Computed values

| compound | symmetry | case | theory | remark | result |
|---|---|---|---|---|---|
| BAs (boron arsenide) | F-43m | shear plane (110), shear direction [1-10], remaining stresses zero | HSE06 on r²SCAN geometries | the same calculation in r2SCAN missed its lab check; a rough estimate, from a coarse k-mesh; another distortion may set in much earlier | theoretical strength in shear τth (estimated at the strain of the r²SCAN stress peak) 25.8 GPa |
| Si (silicon) | P6_3/mmc | hexagonal-diamond structure, in shear on (0001) along [2-1-10], other stresses relaxed | DFT-PBEsol | the same calculation in r2SCAN missed its lab check | ideal shear strength (first maximum of the true stress) 7.59 GPa |